DFT results

Within r2SCAN+rVV10, AgGaTeS in Cc is found to have an rms displacement of Ag along the a axis at 298 K of 0.167 Å, an rms displacement u_rms of Ag along [010] at T = 298 K of 0.171 Å, a root-mean-square displacement of silver along the c axis at 298 K of 0.170 Å, an rms displacement of Ga along the a axis at 298 K of 0.116 Å, an rms displacement u_rms of Ga along [010] at T = 298 K of 0.116 Å and a root-mean-square displacement of gallium along the c axis at 298 K of 0.112 Å.

Within r2SCAN+rVV10, SrCuInTe3 in P21/m is found to have a Sr RMS displacement per axis at 0 K of 0.047 Å, a Cu RMS displacement per axis at 0 K of 0.053 Å, an In RMS displacement per axis at 0 K of 0.044 Å and a Te RMS displacement per axis at 0 K of 0.041 Å.

Within DFT (r2SCAN), cesium heptafluoroxenate (CsXeF7) in P2_13 is found to have an average vibrational frequency of the cesium atoms of 52 cm^-1, an average vibrational frequency of the xenon atoms of 224 cm^-1 and an average vibrational frequency of the fluorine atoms of 268 cm^-1.

Conduction electrons in YbGa2 in P6_3/mmc was studied in r2SCAN + spin-orbit coupling (remark: The undoped crystal's own electrons and holes change the coefficient by 10 μV/K or more up to 10²¹ per cm³ at 300 K, up to 10²¹ at 600 K and up to 10²¹ at 900 K, and the second set's often at heavier doping and lower temperature too. Those values hang on the overlap, and on giving electrons and holes the same relaxation time. r2SCAN can close a real gap), where its thermoelectric power (TEP) at 300 K with doping of 1e+18 per cubic centimetre equals -59 uV/K, its thermoelectric power (TEP) at 300 K with doping of 1e+19 per cubic centimetre equals -59 uV/K, its thermoelectric power (TEP) at 300 K with doping of 1e+20 per cubic centimetre equals -58 uV/K and its thermoelectric power (TEP) at 300 K with doping of 1e+21 per cubic centimetre equals -48 uV/K.